DFT results

formula & symmetry & method & formation energy [eV per atom] \\
\hline
CsSi & C2/c, No. 15 & r²SCAN+rVV10 & -0.18 \\
YNbF8 & P42/mmc & DFT-PBE & -3.48 \\